Computed values

r²SCAN gives CaLi3LuN4Si (C2/m) a volume of 10.6 Å³/atom.

r2SCAN+rVV10 predicts that As36Ga18GdIn17 (P-4m2) has a volume of 25.4 Å³/atom.

GGA-PBEsol predicts that BiCa2O6Sc (P21/c) has a volume of 12.8 Å³/atom.

r2SCAN+U predicts that CuO4V (C2/c) has a volume of 12.4 Å³/atom.

r²SCAN gives K2Nb5O9 (P4/mmm) a volume of 12.9 Å³/atom.

r²SCAN gives La3Ru (Pnma) a volume of 31.1 Å³/atom.

r²SCAN gives Ba3Y2Zr2Si16N28 (Cmm2) a volume of 11.9 Å³/atom.

r2SCAN+U gives Mn8O40Si15Ti (P-1) a volume of 9.9 Å³/atom.